DFT results

Within G₀W₀@r2SCAN, Ra2PbTiO6 (P63/mmc) is found to have an electrons' onset of fast impact ionisation by G0W0 of 9.3 eV, a calculated band gap by G0W0, as the ionisation rates use it of 2.00 eV, a holes' onset of fast impact ionisation by G0W0 of 4.0 eV and a lifetime of electrons 15 eV above the conduction bottom by G0W0 of 1.83 fs.
Sr4HfN4 (P-1) was studied in G₀W₀@r2SCAN, where its electrons' onset of fast impact ionisation by G0W0 equals 5.5 eV, its holes' onset of fast impact ionisation by G0W0 equals 11.7 eV, its lifetime of electrons 15 eV above the conduction bottom by G0W0 equals 0.55 fs and its calculated band gap by G0W0, as the ionisation rates use it equals 1.86 eV.
Ba3Si4H2 (C2/c) was studied in G₀W₀@r2SCAN, where its electrons' onset of fast impact ionisation by G0W0 equals 3.9 eV, its holes' onset of fast impact ionisation by G0W0 equals 3.9 eV, its lifetime of electrons 15 eV above the conduction bottom by G0W0 equals 0.37 fs and its calculated band gap by G0W0, as the ionisation rates use it equals 1.51 eV.
Within G₀W₀@r2SCAN, CsKHgGe (Pbcm) is found to have an electrons' onset of fast impact ionisation by G0W0 of 2.5 eV, a calculated band gap by G0W0, as the ionisation rates use it of 0.80 eV, a holes' onset of fast impact ionisation by G0W0 of 1.4 eV and a lifetime of electrons 15 eV above the conduction bottom by G0W0 of 0.45 fs.